Computed values

Ca3MgHfSi3O12 (#206) by r²SCAN => volume 11.4 Å³/atom
NaCuNb2S4 (P3m1) by r²SCAN => bulk modulus 98 GPa